| formula | symmetry | functional | result |
|---|---|---|---|
| CsKCo2Cl8 | P-1 | r²SCAN+U+rVV10 | hole effective mass along a direction 10° from [011] 3.4 m0; hole mass mh at 24° off the b-axis 15 m0; valence-band hole effective mass at an angle of 4° to the reciprocal axis a* 49 m0 |
| Li4MgSeO6 | #5 | HSE06 | theoretical E_gap 4.68 eV |
| tetragonal CsAuCl3 perovskite | I4/mmm | r²SCAN+rVV10 shifted to the HSE06 gap | long-wavelength refractive index 2.93; optical dielectric constant 8.58; long-wavelength birefringence 1.365; birefringence at 589 nm 0.314; direct absorption onset at α = 1 μm⁻¹ 1.03 eV; theoretical absorption edge offset above Eg 0.04 eV |
| ScMg2Pd2Zn2 | #12 | r2SCAN | mean net atomic charge of Sc from Bader analysis 1.59 e; mean net atomic charge of Mg from Bader analysis 1.55 e; mean net atomic charge of Pd from Bader analysis -1.70 e; mean net atomic charge of Zn from Bader analysis -0.64 e |
| C10H10N2O6 | P21/c | r²SCAN+rVV10 | mean net atomic charge of C from Bader analysis 0.70 e; mean net atomic charge of H from Bader analysis 0.30 e; mean net atomic charge of O from Bader analysis -1.21 e; mean net atomic charge of N from Bader analysis -1.33 e |
| ZrTiCoPd | #99 | r2SCAN | bare intraband plasma frequency ħω_p 3.99 eV; minimum unscreened plasma energy over polarizations 2.49 eV; lowest plasmon energy 12.75 eV; quasi-static Q_LSPR (−ε1/ε2) at 633 nm 0.09; solar absorptance αs (opaque) 41 %; luminous transmittance T_lum for a 10 nm thin film 28 % |
| Au3Sn2 | #43 | r2SCAN | mean atomic volume 21.1 A^3/atom |
| Y3Mg3Pd2Zn | #189 | r2SCAN | mean net atomic charge of Y from Bader analysis 1.55 e; mean net atomic charge of Mg from Bader analysis 1.27 e; mean net atomic charge of Pd from Bader analysis -2.76 e; mean net atomic charge of Zn from Bader analysis -2.95 e |
| Ag2Au8In3 | C2/m | r2SCAN | plasma frequency 6.75 eV; Fermi-surface rms average of vF 10.6 ×10⁵ m/s; figure of merit ρ0λ 11.8 ×10⁻¹⁶ Ω m²; ωp,min 6.24 eV; largest principal plasma frequency 7.39 eV; resistivity–mean free path product along the best axis 10.5 ×10⁻¹⁶ Ω m² |
| DyRu3B2 | #191 | r2SCAN | wavelength of the reflectance dip 510 nm; reflectivity at the dip 42 % |
| Na2HP3O9 | #2 | r2SCAN | distance between the nearest hydrogen and oxygen atoms 1.05 Å; distance between the nearest phosphorus and oxygen atoms 1.48 Å; distance between the nearest sodium and oxygen atoms 2.26 Å |
| Na4BaPd3F12 | #204 | r²SCAN + spin-orbit coupling | energy separation of the spin-split valence bands 0.00 meV; spin-splitting parameter α of the valence band 0.00 eV Å; conduction band spin-splitting energy 0.00 meV; SOC-induced spin-splitting parameter α (conduction band) 0.00 eV Å |
| Li2SrHgF8 | #2 | r2SCAN | conduction-band density-of-states effective mass 18 m0; effective density of states for electrons at T = 300 K 2e+21 cm⁻³; CB1–CB2 separation 4.90 eV; hole effective mass 7.8 m0; valence band DOS mass 15 m0; effective DOS Nv (T = 300 K) 1.5e+21 cm⁻³ |
| (NH4)2HPO3·H2O | P21/c | r²SCAN+rVV10 | per-atom electron population of the occupied O(2p) states 5.0; occupied O 2p band center relative to the valence band maximum -2.17 eV |
| Ag2HP3O9 | P-1 | r2SCAN | hole effective mass along a direction 15° from [101] 10 m0; hole effective mass along a direction 19° from [1−1−1] 28 m0 |
| Mg2HfRh3 | #164 | r2SCAN | shear elastic modulus 74.3 GPa; modulus of elasticity 192 GPa; Poisson ratio 0.29; mass density 9.55 g cm⁻³; bulk modulus under hydrostatic loading 153 GPa; universal anisotropy index A^U 0.02 |